First-principles data

| formula | case | method | remark | result |
|---|---|---|---|---|
| elementary step CHCHCCHO* + O* → CHCHCCO* + OH* on Ir(111) | - | optB88-vdW//rev-vdW-DF2 | not checked against measurements | reaction energy (each species adsorbed separately) 0.18 eV |
| O-terminated TiN(111) with 1 ML O on the sites of the next N layer and H on 1/3 of the O atoms | reaction O-H* + AlMe2(OiPr) → O-AlMe(OiPr)* + CH4 (AlMe2(OiPr) = isopropoxodimethylaluminium), 0.93 nm² surface unit cell | rev-vdW-DF2//r2SCAN+rVV10 | not checked against measurements | reaction energy (from the separated reactants to the separated products) -2.78 eV |